First-principles data

A sheet of CuSO4 (P21/m) (layer number N = 1) was studied in r2SCAN+D4 (remark: not the ground state), where its net magnetic moment equals 0.17 μB/atom. the (110) AlRuCrHf surface (F-43m) (6.6 Å thin film) was studied in HSE06, where its net magnetic moment equals 0.69 μB/atom. A (110) film of TiFe2Rh (about 8 Å thick, with Mn for the outermost Fe) was studied in BLYP (remark: doubtful), where its net magnetic moment equals 1.24 μB/atom. A (100) film of VLaO3 (around 8 angstroms thick, outermost oxygen swapped out for sulfur) was studied in HSEsol, where its net magnetic moment equals 0.40 μB/atom.